Computed values

Formula; Symmetry; Case; Functional; Remark; Result; experimental value
tetragonal Sr4Hf3O10; I4/mmm; +1% biaxial strain parallel to (110), zero out-of-plane strain; r²SCAN; -; "mh* (harmonic average over directions) 1.390 mₑ; energy relative to the unstrained structure 2.967 meV per atom; mean biaxial stress (tension positive) 3.497 GPa"; -
tetragonal HfZrPt2AlBi; I-4; +2% uniaxial deformation along [001]; r²SCAN; -; average transverse strain -0.626 %; -
Hf2VS4Te2; Cm; -; LDA; -; "density of states N(E) averaged over approximately EF ± 0.2 eV 0.510 states/eV per atom; spin polarization near the Fermi level 68.05 %; maximum site-projected spin moment 1.076 Bohr magnetons"; -
tetragonal YNiSi; I41md; -; HSE; -; enthalpy of formation -0.9 eV/atom; -
K2SrCd2Te4; C2/m; -2.4% biaxial strain in the (010) plane; GGA-PBEsol; doubtful; mh* (harmonic average over directions) 0.641 mₑ; -
orthorhombic Ca2In; Cmc21; -; BEEF-vdW; doubtful; density of states N(E) averaged over approximately EF ± 0.2 eV 0.604 states/eV per atom; -
orthorhombic LiCN (lithium cyanide); Pnma; +1.2% shear, axes [001] and [010]; GGA-PBEsol; -; electron effective mass 1.34 mₑ; -
HfGa2-type TiAl2; -; -; SevenNet-l3i5 (machine-learned potential); -; enthalpy of formation -0.5 eV/atom; -
HfSiO4; I41/amd; -; r²SCAN; -; calculated minimum direct band gap 6.406 eV; -
Pd5Cu4; I4/mmm; -; r²SCAN; -; cell volume per atom 14 Å3/atom; -
Hg3ZnSTe3; R3m; -; GGA-PBEsol; -; lowest optical phonon frequency at Γ (imaginary shown as negative) 15.12 cm^-1; -
monoclinic AsSeCl; P21/m; -; rev-vdW-DF2; -; incompressibility 25 GPa; -
SrSnZr2O6; R3; -; GGA-PBEsol; doubtful: two programs disagree under PBEsol; mh* (harmonic average over directions) 1.474 mₑ; -
orthorhombic La3TaS7; Cmcm; (001) biaxial strain, ε = +3%; GGA-PBEsol; -; calculated minimum direct band gap 0.903 eV; -
cubic ZrIrCuIn; F-43m; -; vdW-DF-C09; -; lowest optical phonon frequency at Γ (imaginary shown as negative) 98.74 cm^-1; -
orthorhombic Ti6Co5Ni; Immm; -; EAM (force field); -; lowest optical phonon frequency at Γ (imaginary shown as negative) 25.85 cm^-1; -
GaBN2; P-4m2; +2% uniaxial strain along [110], other dimensions held; vdW-DF2; doubtful: the result may have an error that comes from the set-up or the analysis; electron effective mass 0.49 mₑ; -
monoclinic MgMnMo2O8; P2; +1% biaxial strain parallel to (010), zero out-of-plane strain; PBEsol+DMFT; -; "max. long-lived d moment (PM state) 4.787 Bohr magnetons; maximum short-time (τ = 0) d-shell moment 4.810 Bohr magnetons"; -
R-phase bismuth iron oxide; -; -; vdW-DF-C09; -; "mh* (harmonic average over directions) 2.927 mₑ; maximum site-projected spin moment 3.642 Bohr magnetons"; ordered moment = 3.8 μB (for Fe, approximate)
Co2NiIn; P4/mmm; -; HSE; -; enthalpy of formation -0.1 eV/atom; -
hexagonal BaCo2Ge; P63/mmc; under 3 GPa; GGA-PBEsol; -; cell volume per atom 19 Å3/atom; -
trigonal NbZrInC; P-3m1; -; SevenNet-l3i5 (machine-learned potential); -; lowest optical phonon frequency at Γ (imaginary shown as negative) 49.26 cm^-1; -
rhombohedral Sc4Si3GeO14; R-3m; -; HSE; -; enthalpy of formation -3.1 eV/atom; -
Eu2Zn7Al; P-4m2; -; r²SCAN; doubtful: it includes the strain energy of another functional's geometry; enthalpy of formation -0.3 eV/atom; -